DFT results

With DFT-r2SCAN, we obtain for Ti2TaC3 [Immm, #71] (slab: large) an adsorption energy of H by r2SCAN of -0.17 eV.

With r2SCAN+U, we obtain for FeAl7Mo8O24 [Pm, #6] a formation energy of -2.47 eV per atom.

Calculations on monoclinic CuMnO2 with DFT-HSE06 yield a theoretical least direct gap of 2.50 eV.

Calculations on the dilute limit of O doping in CmN [Fm-3m, #225] with DFT-r2SCAN yield a heat of solution of O on N's site of -6.22 eV, a heat of solution of O on N's site at saturation of 0.03 eV and a change of volume by one atom of O on N's site of 0.4 Å³.

Calculations on Fe2Cr3O12 [R-3, #148] with r2SCAN+U+rVV10 yield a theoretical least direct gap of 2.28 eV.

With DFT-r2SCAN, we obtain for ScCu4Ag [F-43m, #216] a net magnetic moment of 0.00 μB per atom.

Calculations on a (10-10) slab of LuHgHf2N2 [P6_3/mmc, #194] with DFT-r2SCAN yield a surface energy of 1.68 J/m².

With DFT-HSE06, we obtain for ordered Hg0.5Zn0.5O [R-3m, #166] a net magnetic moment of 0.00 μB per atom.

Calculations on Na6Ga2O4(O2)2He [P1] (no spin) with DFT-r2SCAN yield a volume of 12.9 Å³ per atom.

Calculations on LiBa24Sb6I29 [P1, #1] with HSEsol yield a theoretical band gap of 0.51 eV.

With r2SCAN+U, we obtain for Co8(IO3)(SO4)7F [Pm, #6] a net magnetic moment of 0.00 μB per atom.

Calculations on Ba3NiScSiO4 [P4/nmm, #129] with r2SCAN+rVV10 yield a volume of 18.3 Å³ per atom.

Calculations on Li2Pd3AuH3 [P-62m] with r2SCAN+rVV10 yield a net magnetic moment of 0.00 μB per atom.

With DFT-r2SCAN, we obtain for Sr5Rh16O32 [Cm, #8] (remark: the magnetic order is undecided) a largest atomic moment of 0.24 μB, a magnetisation of 0.00 T, a size of the spin polarisation at Fermi level of 4 % and a lead of parallel spins over the best other order of 0.0 meV per magnetic atom.

With DFT-r2SCAN, we obtain for LiV4C4 [I4/mmm, #139] a net magnetic moment of 0.00 μB per atom.

Calculations on Ca3CdZnAs2Se2 [R3m] with DFT-r2SCAN yield a shear modulus of 34 GPa and a Young's modulus of 85 GPa.

Calculations on H_i in MgZr3Sn3O13 [P6_3, #173] with r2SCAN, against HSE06's band edges yield a defect's donor level, below the conduction-band bottom of 0.87 eV, a defect's deepest level, from the nearer band edge of 0.87 eV and a formation energy of interstitial H⁺ at the valence-band top, from H2 gas of -2.71 eV.

Calculations on Ti3In2Sn [P4/mmm, #123] with DFT-r2SCAN yield a volume of 19.3 Å³ per atom.

Calculations on a (221) slab of Ti4AgGa7Al4 [P4/mmm, #123] with DFT-r2SCAN yield a work function of 4.42 eV.

With r2SCAN+rVV10, we obtain for AgMgSiTe3 [C2/m, #12] a formation energy of -0.37 eV per atom.

Calculations on B2 RhAl with DFT-r2SCAN yield a root-mean-square Fermi velocity of 7.59 10⁵ m/s, a plasma frequency along a of 4.98 eV, a plasma frequency along b of 4.98 eV and a plasma frequency along c of 4.98 eV.

Calculations on YNbN2 [P6_3/mmc, #194] with HSEsol yield a theoretical band gap of 0.15 eV.

Calculations on Ba2PtH4 [Pnma] with r2SCAN+rVV10 yield a bulk modulus of 41 GPa.

Calculations on a (11-20) slab of Ca4PdO6 [R-3c, #167] (on: anion) with DFT-r2SCAN yield an adsorption energy of H on an anion of -0.84 eV.